DFT results

At the DFT-r2SCAN level, orthorhombic ZnSeO4 (Pnma, orthorhombic) shows a mean atoms-in-molecules (AIM) basin volume for Zn of 9.1 Å³, a mean atoms-in-molecules (AIM) basin volume for Se of 8.1 Å³ and a mean atoms-in-molecules (AIM) basin volume for O of 14.4 Å³.
According to r2SCAN+U, MnTaO4 (P2/c) has a mean atoms-in-molecules (AIM) basin volume for Mn of 7.9 Å³, a mean atoms-in-molecules (AIM) basin volume for Ta of 9.1 Å³ and a mean atoms-in-molecules (AIM) basin volume for O of 12.2 Å³.
According to r2SCAN+U, monoclinic V4O9 (C2/m, monoclinic) has a mean atoms-in-molecules (AIM) basin volume for V of 7.6 Å³ and a mean atoms-in-molecules (AIM) basin volume for O of 15.8 Å³.
At the DFT-r2SCAN level, tetragonal SrAu2Si2 (I4/mmm, tetragonal) shows a mean atoms-in-molecules (AIM) basin volume for Sr of 18.6 Å³, a mean atoms-in-molecules (AIM) basin volume for Au of 26.3 Å³ and a mean atoms-in-molecules (AIM) basin volume for Si of 16.0 Å³.
At the DFT-r2SCAN level, monoclinic La2Ru2GaSn (Cm, monoclinic) shows a mean atoms-in-molecules (AIM) basin volume for La of 22.7 Å³, a mean atoms-in-molecules (AIM) basin volume for Ru of 22.1 Å³, a mean atoms-in-molecules (AIM) basin volume for Ga of 20.6 Å³ and a mean atoms-in-molecules (AIM) basin volume for Sn of 27.1 Å³.
According to r2SCAN+rVV10, triclinic C7H13O8N (P1, triclinic) has a mean atoms-in-molecules (AIM) basin volume for C of 6.3 Å³, a mean atoms-in-molecules (AIM) basin volume for H of 4.1 Å³, a mean atoms-in-molecules (AIM) basin volume for O of 16.4 Å³ and a mean atoms-in-molecules (AIM) basin volume for N of 10.0 Å³.
According to r2SCAN+rVV10, Tl4SnSe4 (P21/c) has a mean atoms-in-molecules (AIM) basin volume for Tl of 30.0 Å³, a mean atoms-in-molecules (AIM) basin volume for Sn of 20.7 Å³ and a mean atoms-in-molecules (AIM) basin volume for Se of 33.7 Å³.
According to DFT-r2SCAN, tetragonal Y2Pt9Sb (P4/mmm, tetragonal) has a mean atoms-in-molecules (AIM) basin volume for Y of 12.1 Å³, a mean atoms-in-molecules (AIM) basin volume for Pt of 18.3 Å³ and a mean atoms-in-molecules (AIM) basin volume for Sb of 15.0 Å³.
According to DFT-r2SCAN, VW2Al (P42/mmc) has a mean atoms-in-molecules (AIM) basin volume for V of 11.7 Å³, a mean atoms-in-molecules (AIM) basin volume for W of 20.0 Å³ and a mean atoms-in-molecules (AIM) basin volume for Al of 7.7 Å³.
According to DFT-r2SCAN, Hf2AlSi (P21/m) has a mean atoms-in-molecules (AIM) basin volume for Hf of 16.1 Å³, a mean atoms-in-molecules (AIM) basin volume for Al of 15.5 Å³ and a mean atoms-in-molecules (AIM) basin volume for Si of 24.3 Å³.
At the r2SCAN+rVV10 level, rhombohedral RbLi2YBr6 (R3, rhombohedral) shows a mean atoms-in-molecules (AIM) basin volume for Rb of 28.2 Å³, a mean atoms-in-molecules (AIM) basin volume for Li of 4.1 Å³, a mean atoms-in-molecules (AIM) basin volume for Y of 15.2 Å³ and a mean atoms-in-molecules (AIM) basin volume for Br of 40.1 Å³.
At the DFT-r2SCAN level, V8Mn2Fe (C2/m) shows a mean atoms-in-molecules (AIM) basin volume for V of 11.6 Å³, a mean atoms-in-molecules (AIM) basin volume for Mn of 14.6 Å³ and a mean atoms-in-molecules (AIM) basin volume for Fe of 15.4 Å³.